Compound	Case	Theory	Remark	Binding energy (positive if bound) relative to interstitial H 8.3 Å into the Si (Fermi level at the VBM of Si) [eV]	Binding energy (positive if bound) relative to interstitial H 8.3 Å into the Si (Fermi level at mid-gap of Si) [eV]	Binding energy (positive if bound) relative to interstitial H 8.3 Å into the Si (Fermi level at the CBM of Si) [eV]
S_Si–H complex near the SiO<sub>2</sub>/Si(001) interface (model 3)	3.7 Å into the Si from interface 1	r2SCAN meta-GGA	one site in one model; not checked against measurements	1.65	2.03	1.70